According to DFT-r2SCAN, Sr2BiO4 (Pbam) has a density of 6.57 g/cm³, a ΔE vs. competing phases of 41 meV atom⁻¹, a cohesive energy E_c of 4.72 eV atom⁻¹ and an electronic DOS g(E_F) of 0.29 per eV per atom.

At the DFT-r2SCAN level, Zr2TcCo (Fm-3m) shows a density of 8.25 g/cm³, a ΔE vs. competing phases of -12 meV atom⁻¹, a cohesive energy E_c of 5.98 eV atom⁻¹ and an electronic DOS g(E_F) of 0.43 per eV per atom.

According to DFT-r2SCAN, Ca3SiO5 (C3S) (P63mc) has a density of 3.10 g/cm³, a ΔE vs. competing phases of 28 meV atom⁻¹ and a cohesive energy E_c of 6.07 eV atom⁻¹. Experiment gives Ca3SiO5 (phase not stated) a density of 3.13 g/cm³.

At the r2SCAN+U level, MgMn2(PO4)2 (P21/c) shows a density of 3.47 g/cm³ and a ΔE vs. competing phases of 1 meV atom⁻¹.

According to DFT-r2SCAN, CaLaMnSbO6 (Pc) has a density of 5.86 g/cm³, a ΔE vs. competing phases of 40 meV atom⁻¹ and a cohesive energy E_c of 5.53 eV atom⁻¹.

According to DFT-r2SCAN, Fe3Se8 (R-3) has a density of 5.76 g/cm³, a ΔE vs. competing phases of 66 meV atom⁻¹, a cohesive energy E_c of 3.31 eV atom⁻¹ and an electronic DOS g(E_F) of 0.35 per eV per atom.

At the DFT-r2SCAN level, Mn24Al5 (I-43m) shows a density of 6.15 g/cm³, a ΔE vs. competing phases of 74 meV atom⁻¹, a cohesive energy E_c of 3.35 eV atom⁻¹ and an electronic DOS g(E_F) of 0.56 per eV per atom.

At the DFT-r2SCAN level, PrNdSb (I4/mmm) shows a density of 7.16 g/cm³, a ΔE vs. competing phases of -5 meV atom⁻¹ and an electronic DOS g(E_F) of 0.85 per eV per atom.

At the DFT-HSE06 level, HoAl3(BO3)4 (R32) shows a density of 4.47 g/cm³ and a ΔE vs. competing phases of 11 meV atom⁻¹.

According to r2SCAN+U, Cu5V2O10 (P-1) has a density of 4.69 g/cm³ and a ΔE vs. competing phases of 23 meV atom⁻¹. Experiment gives Cu5V2O10 (stoiberite, P21/c) a density of 5 g/cm³ (synthetic, specific gravity).

According to DFT-r2SCAN, LaNi2Ge2 (I4/mmm) has a density of 7.70 g/cm³, a ΔE vs. competing phases of -26 meV atom⁻¹, a cohesive energy E_c of 4.89 eV atom⁻¹ and an electronic DOS g(E_F) of 0.80 per eV per atom.

At the DFT-r2SCAN level, AgScO2 (P63/mmc) shows a density of 5.57 g/cm³, a ΔE vs. competing phases of -32 meV atom⁻¹ and a cohesive energy E_c of 5.64 eV atom⁻¹.

At the DFT-r2SCAN level, SiSe (silicon monoselenide) (Pmna) shows a density of 3.19 g/cm³, a ΔE vs. competing phases of 62 meV atom⁻¹ and a cohesive energy E_c of 3.93 eV atom⁻¹.

According to r2SCAN+rVV10, Pb5Bi2Te8 (P-3m1) has a density of 7.96 g/cm³, a ΔE vs. competing phases of 4 meV atom⁻¹ and a cohesive energy E_c of 3.12 eV atom⁻¹.

According to DFT-r2SCAN, Mg2NbN3 (P21/c) has a density of 4.83 g/cm³, a ΔE vs. competing phases of 11 meV atom⁻¹ and a cohesive energy E_c of 5.27 eV atom⁻¹.

According to DFT-r2SCAN, IrN2 (iridium dinitride) (P21/c) has a density of 13.31 g/cm³, a ΔE vs. competing phases of 323 meV atom⁻¹ and a cohesive energy E_c of 5.26 eV atom⁻¹.